lanthanum and tantalum co-doped tetragonal-phase HfO2 (P42/nmc), at 6.25% and 6.25% of cation sites, respectively, stress-free, one quasi-random Hf28La2Ta2O64 cell | DFT-PBEsol (remark: the same calculation in r2SCAN+rVV10 missed its lab check; the tetragonal cell is distorted, and is tetragonal only on average) | energy referenced to the polar Pca21 structure: 37.7 meV per formula unit
Y/Ta-codoped ZrO2 in the antipolar Pbca phase, 12.5 cation% Y and 12.5 cation% Ta, stress-free, one quasi-random Zr24Y4Ta4O64 cell | DFT-PBEsol (remark: not checked against measurements) | energy referenced to the polar Pca21 structure: -9.8 meV per formula unit